Calculated properties

With WC, we obtain for BaLaFeNbO6 (space group I-4) a density of states within about 0.2 eV of the Fermi level of 0.347 states/eV per atom, a spin polarisation near the Fermi level of -100 % and a largest spin moment on one atom of 3.526 μB.
With LDA, we obtain for NaInAs (space group P-1) a density of states within about 0.2 eV of the Fermi level of 0.038 states/eV per atom.
With r²SCAN, we obtain for Ti4Cu3 (space group I4/mmm) a density of states within about 0.2 eV of the Fermi level of 0.585 states/eV per atom.
Calculations on MoSeTe (space group P3m1) (in the unit cell of MnSeTe) with PBEsol yield a density of states within about 0.2 eV of the Fermi level of 0.573 states/eV per atom and a mean Fermi velocity of 1.725 10⁵ m/s.
Calculations on La4Co2ZnCd2 (space group Pm) (-1.5% biaxial strain parallel to (001)) with PBEsol yield a density of states within about 0.2 eV of the Fermi level of 0.802 states/eV per atom, an energy relative to the unstrained cell of 2.526 meV/atom and a mean in-plane stress, positive in tension of -1.026 GPa.
Calculations on Sc4RuNi2Zn (space group R-3m) with PBEsol yield a density of states within about 0.2 eV of the Fermi level of 0.598 states/eV per atom, a shear modulus (Hill average) of 52.70 GPa, a Young's modulus (Hill average) of 137.1 GPa, an elastic constant C11 of 185.7 GPa, an elastic constant C12 of 85.26 GPa and an elastic constant C13 of 76.16 GPa.
Calculations on Zr2Nb2Ge3 (space group C2/m) with HSE06 yield a density of states within about 0.2 eV of the Fermi level of 0.334 states/eV per atom.
Calculations on Mn3FeCo4 (space group P4/mmm) with PBEsol yield a density of states within about 0.2 eV of the Fermi level of 0.775 states/eV per atom, a spin polarisation near the Fermi level of 70.54 %, a largest spin moment on one atom of 2.826 μB, a magnetocrystalline anisotropy (positive for an easy axis) of -0.003 meV/atom, a magnetocrystalline anisotropy per volume (positive for an easy axis) of -0.051 MJ/m³ and an orbital moment of the most magnetic element of 0.012 μB.
Calculations on Fe6BP2 (space group P-62m) (no spin) with AM05 yield a density of states within about 0.2 eV of the Fermi level of 1.377 states/eV per atom.
Calculations on AgCu3 (space group C2/m) ((001) biaxial strain, ε∥ = +2.4%, ε⊥ = 0) with HSE06 yield a density of states within about 0.2 eV of the Fermi level of 0.231 states/eV per atom and a mean Fermi velocity of 13.47 10⁵ m/s.
With r²SCAN, we obtain for La4Zn2Al (space group R-3m) a density of states within about 0.2 eV of the Fermi level of 0.974 states/eV per atom, a shear modulus (Hill average) of 10.31 GPa, a Young's modulus (Hill average) of 28.38 GPa, an elastic constant C11 of 60.70 GPa, an elastic constant C12 of 38.76 GPa and an elastic constant C13 of 15.57 GPa.
Calculations on VNi6Si (space group P4/mmm) (+1.6% uniaxial strain along [100]) with mTASK yield a density of states within about 0.2 eV of the Fermi level of 0.646 states/eV per atom.
With MVS, we obtain for Sc4Ti2N (space group I4/mmm) a density of states within about 0.2 eV of the Fermi level of 0.900 states/eV per atom, a spin polarisation near the Fermi level of -23.86 % and a largest spin moment on one atom of 1.421 μB.
Calculations on Co4Rh (space group I4/m) (under 16 GPa) with vdW-DF2 yield a density of states within about 0.2 eV of the Fermi level of 1.382 states/eV per atom, a spin polarisation near the Fermi level of -52.71 %, a largest spin moment on one atom of 1.689 μB, a magnetocrystalline anisotropy (positive for an easy axis) of -0.013 meV/atom, a magnetocrystalline anisotropy per volume (positive for an easy axis) of -0.174 MJ/m³ and an orbital moment of the most magnetic element of 0.081 μB.
Calculations on CuGeBi2 (space group I-42d) with OFR2 yield a density of states within about 0.2 eV of the Fermi level of 0.471 states/eV per atom.
Calculations on NiBiNO (space group P4/nmm) (at 12 GPa) with N12 yield a density of states within about 0.2 eV of the Fermi level of 0.261 states/eV per atom.
Calculations on WRu3 (space group Pm-3m) with LDA yield a density of states within about 0.2 eV of the Fermi level of 0.853 states/eV per atom and a mean Fermi velocity of 5.165 10⁵ m/s.
Calculations on LaYCu4Si4 (space group Cmmm) with HISS yield a density of states within about 0.2 eV of the Fermi level of 0.192 states/eV per atom.
Calculations on bcc Cr (under +2.25% shear between [001] and [110]) with r²SCAN yield a density of states within about 0.2 eV of the Fermi level of 0.620 states/eV per atom, a mean Fermi velocity of 5.638 10⁵ m/s and an energy relative to the unstrained cell of 1.392 meV/atom.
Calculations on Ti3S4SeTe (space group P3m1) with PBEsol yield a density of states within about 0.2 eV of the Fermi level of 0.335 states/eV per atom.
Calculations on SrYMg4Pt2 (space group Amm2) (+2% strain along [100], no Poisson relaxation) with HSE03 yield a density of states within about 0.2 eV of the Fermi level of 0.476 states/eV per atom.
Calculations on Ba2Pt2Pd2P3 (space group I-4m2) (on the lattice of Ca2Pt2Pd2P3) with HSE06 yield a density of states within about 0.2 eV of the Fermi level of 0.282 states/eV per atom.
With LDA, we obtain for Zr2NiAs2 (space group P6_3/mmc) a density of states within about 0.2 eV of the Fermi level of 0.184 states/eV per atom.
Calculations on Hf3Zr3PtPd (space group R3) with PBEsol yield a density of states within about 0.2 eV of the Fermi level of 1.148 states/eV per atom, a shear modulus (Hill average) of 33.76 GPa, a Young's modulus (Hill average) of 93.74 GPa, an elastic constant C11 of 182.5 GPa, an elastic constant C12 of 111.2 GPa and an elastic constant C13 of 126.4 GPa.